Simulation summary

B3LYP-D4/C-PCM with 12 explicit outer waters gives [ScCl(H2O)5]²⁺ dissolved in water (octahedral structure, 2S + 1 = 1) a mean length of the Sc–Cl bonds of 2.417 Å, a mean Sc–O(H2O) bond length of 2.150 Å, a hydrogen-bond number N_HB (donor: solute, acceptor: outer waters) of 9 and a hydrogen-bond number N_HB (donor: outer waters, acceptor: solute) of 1.